Calculations on AgK₅As₂ (space group #166) with PBEsol yield an E_form of -0.34 eV per atom.

Calculations on Ni₂IrCo₃ (space group #10) with r2SCAN yield a total magnetic moment per atom of 1.28 μB/atom.

Calculations on AgSr₅ (space group #123) with PBEsol yield a V/N of 43.3 Å³ per atom.

Calculations on Co₅Ir (space group #12) with SevenNet-l3i5 (machine-learned potential) (remark: without LO-TO splitting) yield a highest optical phonon frequency at Γ of 306 cm-1.

With HSE06, we obtain for RhNiF₆ (space group #148) (at the lattice parameters of GeRhF₆) (remark: doubtful) a calculated electronic band gap of 1.95 eV.

Calculations on orthorhombic tridymite (SiO₂) (space group #20) with PBEsol yield a CBM effective mass of 0.55 m0. In experiments on SiO2 (amorphous), the electron mass is 0.5 m_e (film, tunnelling effective mass, thermally grown thin oxide, Fowler-Nordheim tunnelling).

Calculations on Cu2HgPbSe2Te2 (space group C2) with PBEsol yield a V/N of 27.5 Å³ per atom.

Calculations on HfCl₄ (space group #13) (biaxially strained by -2% in the (001) plane) with HSE06@PBE yield a calculated electronic band gap of 5.33 eV.